Relaxed structures from a DFT study of Ti substituting for Hf at the (011) twin boundary in monoclinic HfO2

They can include metastable forms and reference structures, such as a clean host or a free molecule. Learned potentials proposed many of the starting structures, and made any amorphous part.

A periodic cell (Hf107O216Ti), relaxed in r2SCAN:
324
Lattice="9.3556 -7.3571 0 5.9847 7.3571 0 -0.0218 0.1695 32.8333" pbc="T T T"
O 9.648 -6.735 0.243
O 5.406 0.623 0.244
O 10.519 0.623 0.244
O 5.949 -1.96 1.131
O 11.063 -1.959 1.13
O 6.821 5.397 1.13
O 3.03 0.947 1.447
O 8.144 0.948 1.447
O 13.257 0.948 1.447
Hf 9.017 -5.005 1.491
O 8.327 -2.897 1.473
Hf 4.775 2.352 1.491
Hf 9.888 2.352 1.491
O 4.085 4.46 1.473
O 9.198 4.46 1.473
Hf 4.326 -0.869 1.674
Hf 9.439 -0.869 1.673
Hf 14.553 -0.869 1.673
O 10.747 -4.425 2.337
O 6.504 2.932 2.337
O 11.618 2.932 2.337
O 9.552 -6.732 2.709
O 5.31 0.625 2.709
O 10.423 0.625 2.709
Hf 6.779 -2.788 2.984
Hf 11.892 -2.788 2.983
Hf 7.65 4.57 2.984
O 2.705 -0.862 3.22
O 7.818 -0.862 3.22
O 12.932 -0.862 3.22
O 7.915 -4.646 3.387
Hf 2.063 1.171 3.371
Hf 7.176 1.171 3.372
Hf 12.289 1.171 3.372
O 3.673 2.711 3.387
O 8.787 2.711 3.387
O 5.004 -1.901 3.492
O 10.117 -1.9 3.491
O 5.875 5.457 3.492
O 10.339 -5.429 4.935
O 6.098 1.929 4.937
O 11.211 1.93 4.936
O 7.408 -2.729 5.016
O 12.523 -2.729 5.014
O 8.281 4.628 5.016
Hf 3.898 -1.237 5.08
Hf 9.01 -1.237 5.079
Hf 14.125 -1.237 5.079
O 3.232 0.799 5.174
O 8.345 0.8 5.174
O 13.458 0.8 5.174
Hf 8.551 -4.598 5.442
Hf 4.31 2.759 5.442
Hf 9.422 2.76 5.443
O 9.697 -3.004 6.048
O 5.636 -0.648 5.996
O 10.749 -0.647 5.992
O 6.507 6.711 5.996
O 4.582 -3.003 6.055
O 5.454 4.354 6.052
Hf 1.661 0.925 6.683
Hf 6.775 0.924 6.686
Hf 11.885 0.924 6.683
O 6.983 -4.493 6.935
Hf 11.46 -2.448 6.947
O 2.742 2.865 6.934
O 7.855 2.866 6.936
Hf 6.346 -2.448 6.952
Hf 7.218 4.91 6.951
O 2.8 -0.963 7.062
O 7.912 -0.964 7.061
O 13.026 -0.963 7.059
O 9.259 -5.538 7.247
O 5.015 1.815 7.247
O 10.126 1.813 7.247
O 5.205 -1.811 8.53
O 10.309 -1.818 8.52
O 6.073 5.542 8.527
O 2.304 0.967 8.711
O 7.416 0.967 8.713
O 12.528 0.966 8.712
Hf 8.107 -4.91 8.819
O 7.473 -2.863 8.839
O 12.587 -2.864 8.835
Hf 3.876 2.451 8.823
Hf 8.982 2.45 8.821
O 8.345 4.494 8.839
Hf 3.448 -0.926 9.087
Hf 8.552 -0.922 9.088
Hf 13.671 -0.921 9.082
O 9.864 -4.356 9.733
O 5.633 3.009 9.727
O 10.747 3.008 9.72
O 8.826 -6.71 9.767
O 4.581 0.65 9.778
O 9.691 0.651 9.779
Hf 5.906 -2.752 10.337
Hf 11.013 -2.767 10.318
Hf 6.779 4.602 10.333
O 1.876 -0.8 10.592
O 6.986 -0.795 10.604
O 12.082 -0.804 10.585
Hf 1.225 1.228 10.667
Hf 6.318 1.242 10.701
Hf 11.428 1.243 10.689
O 7.049 -4.625 10.759
O 4.119 -1.924 10.845
O 9.233 -1.926 10.834
O 2.806 2.725 10.755
O 7.92 2.737 10.762
O 4.988 5.442 10.837
O 9.436 -5.508 12.275
O 5.205 1.887 12.286
O 10.336 1.912 12.282
O 6.544 -2.707 12.391
O 11.654 -2.713 12.367
Hf 3.035 -1.153 12.412
Hf 8.164 -1.173 12.404
Hf 13.202 -1.199 12.373
O 7.416 4.662 12.389
O 12.626 0.847 12.543
O 2.34 0.872 12.548
O 7.522 0.869 12.554
Hf 7.675 -4.561 12.781
Hf 3.42 2.784 12.81
Hf 8.559 2.798 12.79
O 5.779 6.762 12.989
O 4.903 -0.624 13.081
O 10.025 -0.631 13.075
O 8.838 -2.949 13.426
O 4.602 4.438 13.406
O 9.686 4.445 13.461
Ti 0.599 0.765 13.876
Hf 5.905 0.876 14.1
Hf 11.018 0.859 14.1
O 6.181 -4.472 14.299
O 11.295 -4.399 14.318
Hf 10.56 -2.37 14.327
Hf 5.444 -2.346 14.309
O 12.303 -0.965 14.321
O 2.021 -0.876 14.304
O 7.201 -0.943 14.326
O 7.02 2.906 14.309
Hf 6.319 5.005 14.302
O 8.595 -5.457 14.593
O 4.289 1.963 14.645
O 9.404 1.965 14.633
O 5.684 6.77 15.423
O 4.839 -0.615 15.541
O 9.964 -0.59 15.546
Hf 7.461 -4.629 16.055
O 6.645 -2.707 16.077
O 11.755 -2.688 16.121
Hf 2.929 -1.009 16.115
Hf 8.081 -1.04 16.145
Hf 13.202 -1.049 16.14
Hf 3.13 2.711 16.076
Hf 8.296 2.755 16.075
O 7.505 4.684 16.069
O 7.082 0.95 16.173
O 12.218 0.949 16.158
O 4.017 -2.913 16.274
O 9.151 -2.91 16.253
O 2.049 0.926 16.304
O 4.923 4.479 16.26
O 8.58 -5.412 17.543
O 9.437 1.942 17.544
O 4.346 1.981 17.556
Hf 5.381 -2.543 17.803
Hf 10.514 -2.531 17.836
Hf 6.265 4.805 17.828
O 6.18 -4.51 17.941
O 1.811 -1.062 17.921
O 6.927 -1.038 17.901
O 12.039 -1.015 17.913
O 11.271 -4.498 17.99
O 7.05 2.853 17.957
Hf 0.852 0.865 18.076
Hf 5.941 0.871 18.069
Hf 11.067 0.879 18.06
O 14.658 -0.71 18.239
O 4.45 -0.707 18.304
O 9.548 -0.709 18.286
O 8.926 -3.09 19.039
O 9.804 4.259 19.044
O 4.689 4.277 19.053
Hf 7.714 -4.659 19.41
Hf 3.477 2.703 19.414
Hf 8.587 2.694 19.419
O 2.369 0.799 19.628
O 7.473 0.801 19.621
O 12.593 0.81 19.622
Hf 2.995 -1.256 19.729
Hf 8.097 -1.253 19.725
Hf 13.221 -1.239 19.724
O 6.546 -2.702 19.833
O 11.664 -2.68 19.835
O 7.423 4.648 19.846
O 9.341 -5.829 19.937
O 5.106 1.538 19.933
O 10.222 1.532 19.924
O 4.285 -1.603 21.259
O 9.396 -1.6 21.253
O 5.162 5.769 21.251
O 7.044 -4.661 21.43
O 2.798 2.701 21.429
O 7.916 2.688 21.434
Hf 1.228 1.241 21.517
Hf 6.34 1.24 21.518
Hf 11.455 1.243 21.516
O 1.903 -0.776 21.624
O 7.013 -0.776 21.62
O 12.132 -0.77 21.62
Hf 5.904 -2.735 21.838
Hf 11.016 -2.73 21.839
Hf 6.774 4.624 21.842
O 9.777 -4.281 22.245
O 5.533 3.075 22.244
O 10.646 3.073 22.243
O 8.944 -6.655 22.645
O 4.698 0.701 22.64
O 9.812 0.7 22.638
Hf 3.469 -0.847 23.08
Hf 8.581 -0.846 23.078
Hf 13.697 -0.843 23.079
O 7.475 -2.805 23.301
O 12.588 -2.803 23.299
O 8.345 4.551 23.301
Hf 8.141 -4.831 23.384
Hf 3.897 2.527 23.384
Hf 9.011 2.524 23.384
O 2.337 1.069 23.495
O 7.45 1.065 23.496
O 12.564 1.068 23.494
O 5.108 -1.949 23.663
O 10.222 -1.945 23.661
O 5.977 5.409 23.664
O 9.384 -5.224 24.94
O 5.141 2.131 24.939
O 10.255 2.13 24.939
O 2.799 -0.885 25.107
O 7.913 -0.886 25.107
O 13.026 -0.884 25.107
Hf 6.351 -2.343 25.215
Hf 11.465 -2.341 25.215
Hf 7.222 5.014 25.216
O 7.017 -4.369 25.302
O 2.775 2.989 25.301
O 7.888 2.987 25.302
Hf 1.666 1.029 25.52
Hf 6.78 1.028 25.52
Hf 11.894 1.029 25.52
O 5.55 -0.519 25.961
O 10.664 -0.518 25.961
O 6.421 6.839 25.961
O 4.717 -2.892 26.361
O 9.831 -2.891 26.36
O 5.588 4.465 26.361
Hf 8.589 -4.44 26.761
Hf 4.347 2.916 26.761
Hf 9.46 2.916 26.761
O 3.232 0.958 26.979
O 8.345 0.958 26.98
O 13.459 0.958 26.98
Hf 3.908 -1.057 27.083
Hf 9.022 -1.057 27.083
Hf 14.135 -1.057 27.083
O 7.45 -2.513 27.172
O 12.563 -2.512 27.171
O 8.321 4.844 27.172
O 10.203 -5.58 27.346
O 5.96 1.776 27.346
O 11.074 1.776 27.346
O 5.143 -1.343 28.673
O 10.256 -1.344 28.673
O 6.014 6.014 28.673
O 7.943 -4.48 28.768
O 3.7 2.877 28.767
O 8.814 2.877 28.767
Hf 2.144 1.434 28.872
Hf 7.257 1.434 28.872
Hf 12.371 1.434 28.872
O 2.77 -0.618 28.977
O 7.884 -0.618 28.977
O 12.997 -0.618 28.977
Hf 6.773 -2.511 29.183
Hf 11.886 -2.511 29.183
Hf 7.644 4.846 29.183
O 5.556 -4.079 29.542
O 10.669 -4.079 29.543
O 6.427 3.278 29.542
O 0.697 0.896 30.324
O 5.81 0.896 30.324
O 10.924 0.896 30.324
Hf 4.294 -0.689 30.536
Hf 9.407 -0.689 30.536
Hf 14.521 -0.689 30.536
O 8.318 -2.666 30.639
O 4.076 4.691 30.639
O 9.189 4.691 30.639
O 3.317 1.213 30.693
O 8.43 1.213 30.694
O 13.544 1.213 30.694
Hf 9.095 -4.632 30.773
Hf 4.853 2.725 30.773
Hf 9.966 2.725 30.773
O 5.923 -1.756 31.051
O 11.037 -1.756 31.051
O 6.795 5.601 31.051
O 10.484 -4.263 32.298
O 6.242 3.094 32.298
O 11.355 3.094 32.297
O 3.156 -0.773 32.432
O 8.27 -0.773 32.432
O 13.383 -0.773 32.432
O 7.864 -4.489 32.519
Hf 7.059 -2.57 32.528
Hf 12.172 -2.57 32.527
Hf 2.145 1.227 32.454
Hf 7.259 1.227 32.454
Hf 12.372 1.228 32.454
O 3.622 2.868 32.519
O 8.735 2.868 32.519
Hf 7.93 4.787 32.528

A periodic cell (Hf107O216Ti), relaxed in r2SCAN:
324
Lattice="9.3556 -7.3571 0 5.9847 7.3571 0 -0.0218 0.1695 32.8333" pbc="T T T"
O 9.693 -6.727 0.197
O 5.451 0.629 0.196
O 10.564 0.63 0.197
O 5.999 -1.946 1.084
O 11.113 -1.946 1.084
O 6.87 5.411 1.084
Hf 9.068 -4.991 1.437
O 8.377 -2.883 1.422
O 3.079 0.962 1.398
O 8.192 0.962 1.398
O 13.306 0.962 1.398
Hf 4.827 2.366 1.436
Hf 9.939 2.366 1.437
O 4.135 4.474 1.423
O 9.248 4.474 1.423
Hf 4.376 -0.855 1.624
Hf 9.489 -0.855 1.624
Hf 14.603 -0.854 1.624
O 5.682 -4.41 2.289
O 10.796 -4.41 2.288
O 6.554 2.947 2.289
O 9.602 -6.717 2.661
O 5.36 0.64 2.66
O 10.473 0.64 2.661
Hf 6.83 -2.774 2.934
Hf 11.944 -2.773 2.934
Hf 7.701 4.584 2.935
O 2.756 -0.847 3.172
O 7.87 -0.847 3.171
O 12.983 -0.846 3.172
O 7.966 -4.63 3.337
Hf 2.113 1.187 3.32
Hf 7.226 1.186 3.321
Hf 12.339 1.187 3.322
O 3.724 2.727 3.337
O 8.837 2.727 3.338
O 5.055 -1.886 3.444
O 10.168 -1.887 3.443
O 5.926 5.472 3.444
O 10.394 -5.408 4.886
O 6.151 1.948 4.887
O 11.264 1.948 4.888
O 7.462 -2.713 4.967
O 12.576 -2.712 4.966
Hf 3.95 -1.22 5.029
Hf 9.065 -1.221 5.028
Hf 14.176 -1.219 5.03
O 8.333 4.645 4.968
O 3.284 0.817 5.124
O 8.398 0.816 5.124
O 13.511 0.817 5.124
Hf 8.604 -4.58 5.39
Hf 4.362 2.777 5.39
Hf 9.474 2.776 5.391
O 5.689 -0.63 5.944
O 10.805 -0.63 5.941
O 6.561 6.727 5.945
O 4.634 -2.986 6.006
O 9.748 -2.985 6.006
O 5.505 4.371 6.005
Hf 1.713 0.943 6.631
Hf 6.828 0.942 6.633
Hf 11.94 0.941 6.636
O 7.037 -4.475 6.886
Hf 6.399 -2.43 6.897
Hf 11.514 -2.427 6.899
O 2.797 2.886 6.887
O 7.908 2.884 6.886
Hf 7.269 4.928 6.9
O 2.852 -0.944 7.012
O 7.966 -0.945 7.011
O 13.081 -0.943 7.013
O 9.308 -5.526 7.193
O 5.069 1.831 7.195
O 10.178 1.827 7.197
O 5.258 -1.792 8.477
O 10.376 -1.785 8.476
O 6.123 5.562 8.48
O 2.361 0.987 8.659
O 7.471 0.987 8.661
O 12.584 0.983 8.664
Hf 8.165 -4.89 8.766
O 7.529 -2.845 8.788
O 12.65 -2.839 8.79
Hf 3.929 2.472 8.766
Hf 9.039 2.47 8.769
O 8.401 4.515 8.786
Hf 3.5 -0.904 9.032
Hf 8.611 -0.902 9.032
Hf 13.721 -0.897 9.042
O 8.884 -6.684 9.717
O 9.935 -4.326 9.656
O 4.635 0.67 9.728
O 9.743 0.67 9.734
O 5.685 3.032 9.672
O 10.804 3.022 9.666
Hf 5.963 -2.742 10.275
Hf 11.08 -2.734 10.275
Hf 6.833 4.623 10.275
O 1.927 -0.777 10.545
O 7.043 -0.777 10.544
O 12.154 -0.778 10.553
Hf 1.271 1.264 10.613
Hf 6.378 1.258 10.637
O 7.103 -4.618 10.709
Hf 11.479 1.255 10.652
O 2.866 2.758 10.701
O 7.975 2.756 10.707
O 4.171 -1.914 10.786
O 9.291 -1.909 10.781
O 5.062 5.484 10.814
O 9.518 -5.441 12.212
O 5.277 1.923 12.226
O 10.383 1.933 12.232
O 6.6 -2.686 12.322
O 11.717 -2.685 12.335
Hf 3.102 -1.15 12.344
Hf 8.22 -1.148 12.34
O 7.462 4.678 12.336
Hf 13.309 -1.15 12.371
O 2.46 0.883 12.48
O 7.574 0.881 12.496
O 12.671 0.867 12.522
Hf 7.732 -4.557 12.732
Hf 3.505 2.809 12.727
Hf 8.612 2.803 12.737
O 4.957 -0.601 13.01
O 10.088 -0.61 13.021
O 5.788 6.766 13.128
O 8.874 -2.92 13.374
O 4.637 4.431 13.39
O 9.735 4.461 13.405
Hf 0.878 0.95 14.008
Hf 5.952 0.891 14.05
Hf 11.063 0.891 14.095
O 11.303 -4.455 14.217
O 6.195 -4.433 14.216
Hf 5.511 -2.342 14.211
Hf 10.594 -2.338 14.229
O 7.054 2.912 14.237
Hf 6.372 5.007 14.206
O 12.372 -0.962 14.332
O 2.077 -0.904 14.271
O 7.235 -0.936 14.256
O 8.575 -5.401 14.586
O 4.31 1.953 14.581
O 9.429 1.982 14.587
O 4.873 -0.625 15.481
O 9.97 -0.601 15.477
O 5.53 6.59 15.667
Hf 7.412 -4.651 16.026
O 6.62 -2.706 16.02
O 11.702 -2.727 15.999
Ti 13.174 -1.263 16.021
Hf 3.189 2.731 16.036
Hf 8.306 2.763 16.039
O 7.452 4.679 16.01
Hf 2.991 -1.055 16.07
Hf 8.101 -1.065 16.069
O 1.926 0.952 16.098
O 7.089 0.965 16.106
O 12.106 1.036 16.072
O 3.976 -2.909 16.289
O 9.133 -2.89 16.256
O 4.753 4.375 16.322
O 8.575 -5.441 17.505
O 4.331 1.898 17.5
O 9.456 1.928 17.496
O 12.222 -1.034 17.739
Hf 5.426 -2.531 17.787
Hf 10.561 -2.525 17.774
O 1.904 -1.026 17.833
O 7.005 -1.024 17.845
Hf 6.268 4.861 17.784
O 6.201 -4.493 17.924
O 11.325 -4.496 17.915
O 7.068 2.881 17.906
Hf 5.989 0.875 18.021
Hf 11.126 0.873 17.975
Hf 0.865 0.876 18.052
O 4.529 -0.705 18.293
O 9.694 -0.701 18.304
O 5.52 6.664 18.509
O 8.961 -3.07 18.975
O 4.724 4.267 19.012
O 9.847 4.271 19.017
Hf 7.753 -4.636 19.366
Hf 3.512 2.704 19.367
Hf 8.628 2.705 19.362
O 2.402 0.805 19.59
O 7.519 0.809 19.57
O 12.623 0.796 19.558
Hf 3.026 -1.245 19.684
Hf 8.158 -1.235 19.681
Hf 13.269 -1.232 19.69
O 6.59 -2.676 19.785
O 11.683 -2.66 19.764
O 7.452 4.673 19.781
O 9.415 -5.725 19.895
O 5.155 1.563 19.881
O 10.269 1.569 19.873
O 4.32 -1.591 21.215
O 9.431 -1.603 21.215
O 5.168 5.733 21.239
O 7.08 -4.653 21.376
O 2.843 2.723 21.376
O 7.953 2.706 21.38
Hf 1.27 1.26 21.476
Hf 6.381 1.252 21.47
Hf 11.485 1.253 21.455
O 1.934 -0.768 21.578
O 7.058 -0.762 21.571
O 12.165 -0.76 21.576
Hf 5.941 -2.721 21.79
Hf 11.061 -2.717 21.788
Hf 6.811 4.635 21.791
O 9.831 -4.267 22.229
O 5.582 3.08 22.214
O 10.691 3.086 22.206
O 8.972 -6.645 22.574
O 4.733 0.713 22.585
O 9.844 0.713 22.578
Hf 3.506 -0.836 23.032
Hf 8.621 -0.836 23.034
Hf 13.732 -0.835 23.039
Hf 8.178 -4.822 23.335
O 7.513 -2.796 23.252
O 12.627 -2.794 23.261
Hf 3.94 2.538 23.339
Hf 9.051 2.536 23.334
O 8.386 4.561 23.256
O 2.376 1.08 23.447
O 7.488 1.076 23.449
O 12.602 1.076 23.451
O 5.151 -1.93 23.616
O 10.269 -1.923 23.614
O 6.025 5.43 23.622
O 9.416 -5.229 24.895
O 5.178 2.136 24.895
O 10.291 2.134 24.893
O 2.84 -0.873 25.062
O 7.954 -0.876 25.062
O 13.067 -0.876 25.068
Hf 6.391 -2.332 25.167
Hf 11.505 -2.333 25.168
Hf 7.264 5.025 25.169
O 7.055 -4.358 25.255
O 2.813 2.997 25.258
O 7.927 2.997 25.256
Hf 1.707 1.039 25.474
Hf 6.822 1.039 25.474
Hf 11.935 1.039 25.472
O 5.593 -0.509 25.918
O 10.706 -0.509 25.919
O 6.466 6.848 25.924
O 4.756 -2.882 26.31
O 9.868 -2.883 26.308
O 5.628 4.474 26.313
Hf 8.629 -4.433 26.713
Hf 4.387 2.926 26.715
Hf 9.501 2.925 26.713
O 3.274 0.968 26.935
O 8.387 0.967 26.934
O 13.5 0.969 26.935
Hf 3.95 -1.047 27.035
Hf 9.063 -1.048 27.035
Hf 14.176 -1.048 27.036
O 7.49 -2.504 27.126
O 12.603 -2.505 27.127
O 8.363 4.854 27.127
O 10.246 -5.566 27.3
O 6.003 1.789 27.302
O 11.117 1.79 27.3
O 5.185 -1.336 28.627
O 10.298 -1.337 28.627
O 6.056 6.021 28.628
O 7.986 -4.47 28.722
O 3.745 2.887 28.723
O 8.858 2.887 28.721
Hf 2.187 1.444 28.825
Hf 7.301 1.444 28.824
Hf 12.414 1.444 28.824
O 2.813 -0.608 28.931
O 7.926 -0.608 28.931
O 13.039 -0.608 28.931
Hf 6.816 -2.501 29.136
Hf 11.93 -2.501 29.137
Hf 7.688 4.856 29.136
O 5.601 -4.07 29.5
O 10.715 -4.07 29.501
O 6.473 3.287 29.501
O 0.74 0.906 30.278
O 5.854 0.906 30.278
O 10.966 0.906 30.277
Hf 4.338 -0.678 30.488
Hf 9.451 -0.678 30.488
Hf 14.565 -0.678 30.488
O 8.363 -2.655 30.592
O 3.361 1.222 30.647
O 8.474 1.223 30.646
O 13.587 1.223 30.646
O 4.121 4.703 30.592
O 9.234 4.702 30.592
Hf 9.137 -4.622 30.725
Hf 4.895 2.735 30.725
Hf 10.008 2.735 30.725
O 5.967 -1.746 31.006
O 11.08 -1.746 31.006
O 6.838 5.611 31.007
O 10.52 -4.255 32.259
O 6.277 3.102 32.26
O 11.392 3.102 32.258
O 3.202 -0.761 32.385
O 8.315 -0.761 32.385
O 13.428 -0.76 32.385
Hf 2.19 1.238 32.406
Hf 7.304 1.238 32.406
Hf 12.417 1.238 32.406
O 7.904 -4.477 32.469
Hf 7.106 -2.556 32.479
Hf 12.22 -2.555 32.479
O 3.662 2.88 32.469
O 8.775 2.88 32.469
Hf 7.978 4.802 32.48
